Computed values

Compound & Symmetry & Functional & Remark & Result \\
\hline
NiAuO$_2$(NO$_3$) & P$\bar{1}$ & r²SCAN+rVV10 & - & magnetization M 0.0 Bohr magnetons per atom \\
Cd$_3$MnFe$_4$Ga$_4$S$_{16}$ & P1 & HSE06 & the magnetic order is undecided & magnetization M 0.2 Bohr magnetons per atom \\
AgTaSb$_2$S$_6$ & Pmc2$_1$ & r²SCAN+rVV10 & - & magnetization M 0.0 Bohr magnetons per atom \\
Ag4TeO5 & I-4m2 & r2SCAN & - & density 6.82 g/cc; energy above the convex hull of competing phases 54 meV atom⁻¹; atomisation energy per atom 3.29 eV atom⁻¹ \\